Simulation summary

Ag(100) on a Sc2Si2O7(010) substrate, lattice match 4 | r²SCAN+rVV10 with HSE06 band edges (remark: this method failed a lab check: a barrier's change between two metals on one substrate) | electron barrier: 2.44 eV | hole barrier: 3.94 eV
P-3m1 Sc2C(0001) on F-43m CdSe(110) | r²SCAN+rVV10 with HSE06 band edges (remark: this method failed a lab check: a barrier's change between two metals on one substrate) | electron barrier: -0.337 eV | hole barrier: 1.73 eV
ZnTiO3(10−14)–Au(111) interface | r²SCAN+rVV10 with HSE06 band edges | electron barrier: 1.73 eV
Cmcm ScGe2(021) on I-42d AgGaS2(101) | r²SCAN+rVV10 with HSE06 band edges (remark: this method failed a lab check: a barrier's change between two metals on one substrate) | electron barrier: 0.901 eV | hole barrier: 1.37 eV
ErAs on AlGaAs2(001) | r²SCAN with HSE06 band edges (remark: this method failed a lab check: a barrier's change between two contacts on one III–V crystal; this method failed a lab check: a barrier's change between two nitrides or other such compounds on Si or Ge; 4f levels left out) | electron barrier: 1.34 eV | hole barrier: 0.399 eV
Ni3Se2(01-12) on a B(11-20) substrate | r²SCAN+rVV10 with HSE06 band edges (remark: this method failed a lab check: a barrier's change between two metals on one substrate) | electron barrier: 2.13 eV | hole barrier: -0.0800 eV
WB(001) on an InSb(110) substrate | r²SCAN+rVV10 with HSE06 band edges (remark: this method failed a lab check: a barrier's change between two metals on one substrate) | electron barrier: 0.0776 eV | hole barrier: 0.0112 eV
Cr(111) on a hexagonal CdS(0001)A substrate | r²SCAN+rVV10 with HSE06 band edges (remark: this method failed a lab check: a barrier's change between two metals on one substrate) | electron barrier: -0.243 eV | hole barrier: 2.43 eV
Pd(111) on a ZrCl2(0001) substrate | r²SCAN+rVV10 with HSE06 band edges (remark: this method failed a lab check: a barrier's change between two metals on one substrate) | electron barrier: 1.15 eV | hole barrier: 0.214 eV
Nb2Se(100) on a RbSmS2(10-14) substrate, lattice match 2 | r²SCAN+rVV10 with HSE06 band edges (remark: this method failed a lab check: a barrier's change between two metals on one substrate; 4f levels left out) | electron barrier: 0.402 eV | hole barrier: 2.69 eV
TiRu(110) on a CaTiO3(001) substrate, lattice match 2 | r²SCAN+rVV10 with HSE06 band edges (remark: this method failed a lab check: a barrier's change between two metals on one substrate) | electron barrier: 0.232 eV | hole barrier: 3.69 eV
Nb(110) on a SrTa2O6(100) substrate | r²SCAN+rVV10 with HSE06 band edges (remark: this method failed a lab check: a barrier's change between two metals on one substrate) | electron barrier: 0.258 eV | hole barrier: 4.54 eV